Task: estimate the r²SCAN result for the (100) surface of WIr8Tl (Cmmm).
Answer: vacuum work function 5.04 eV

Q: What does r²SCAN give for RbCuMo2O8 (P-3)?
A: The modulus of rigidity (G) is 19 GPa and the E-modulus is 42 GPa.